| Compound | Case | Method | Remark | Transition-state energy referenced to the reactants at infinite separation [eV] | Activation barrier relative to the adsorbed state [eV] | Shift of the transition-state energy by the inhibitor, inhibited less uninhibited surface, each at its best site [eV] |
|---|---|---|---|---|---|---|
| amorphous SiO2 with 4.1×10¹⁴ OH/cm² | reaction O-H* + AlMe2(OiPr) → O-AlMe(OiPr)* + CH4 (AlMe2(OiPr) = isopropoxodimethylaluminium) at a full inhibitor layer of (dimethylamino)trimethylsilane (bound by SiMe3(NMe2) + H* → SiC3H9* + C2H7N; 2.8 per nm²), less one molecule per cell,, 1.45 nm² surface unit cell | rev-vdW-DF2//r2SCAN+rVV10 | not checked against measurements; an unconfirmed saddle; one patch of a glass that a learned potential made; the slab has a lower form | -0.25 | 0.66 | 0.77 |